DFT results

## Mo4 Rh1 V5 (P4/mmm), (101)-oriented surface, 5.9 Å film
r2SCAN meta-GGA results
N(E) within ~0.2 eV of E$_F$: 0.898 states/eV per atom

## O4 W1 Y1 (Cmmm), (010)-oriented surface, 6.9 Å film
DFT-LDA results
N(E) within ~0.2 eV of E$_F$: 0.662 states/eV per atom

## B1 Ni2 (Fm$\bar{3}$m), (110)-oriented surface, 8.5 Å film
vdW-DF2 results
N(E) within ~0.2 eV of E$_F$: 0.396 states/eV per atom

## Cd1 S3 Sn2 (Imm2)
rVV10 results
N(E) within ~0.2 eV of E$_F$: 0.038 states/eV per atom

## AgSO4 (I-4), (100) surface, 11.7 Å film
MS-PBEl results
N(E) within ~0.2 eV of E$_F$: 0.618 states/eV per atom

## Ge1 Sb1 Te3 (R3m), 2D sheet, 3 layers
rVV10 results
N(E) within ~0.2 eV of E$_F$: 0.636 states/eV per atom

## AlB2-type MgB2 (P6/mmm), (10-11) surface, 8.5 Å film
r²SCAN+rVV10 results
N(E) within ~0.2 eV of E$_F$: 0.236 states/eV per atom

## AgSb2F12 (P-1), sheet, 1 layer
rVV10 results
N(E) within ~0.2 eV of E$_F$: 0.355 states/eV per atom

## In1 Ta3 (P4/mmm)
HSE06 hybrid DFT results
N(E) within ~0.2 eV of E$_F$: 0.427 states/eV per atom
avg. Fermi velocity v$_F$: 4.779 10⁵ m/s

## Sc3 Se1 (Cmcm), (001)-oriented surface, 12.7 Å film
DFT (PBEsol) results
N(E) within ~0.2 eV of E$_F$: 1.177 states/eV per atom

## BaZn2Sb2 (P4/nmm), (100) surface, 7.6 Å film
DFT-LDA results
N(E) within ~0.2 eV of E$_F$: 0.469 states/eV per atom

## Rh8 W1, thin film exposing the (110) face, about 11 Å thick ({100} on the underlying cubic axes), with Co for the outermost Rh
HSE06 hybrid DFT results
remark: doubtful: the result may owe much to the strain of another method's geometry
N(E) within ~0.2 eV of E$_F$: 0.436 states/eV per atom
DOS spin polarization near E$_F$: 9.65 %
maximum local spin moment: 2.382 μ_B